DFT results

Within HSE06, an indium substitutional on palladium in Ba1 Ge2 Pd1 Rh1 (I-4m2) (1/5 substitution) is found to have an energy of substitution of 1.84 eV.

Within r²SCAN+D3(BJ)+SOC, a sulfur substitutional on iodine (site 2 of 5) in I5 Nb1 (P21/c) (1/20 substitution) (remark: doubtful: it includes the strain energy of another functional's geometry) is found to have an energy of substitution of 0.81 eV.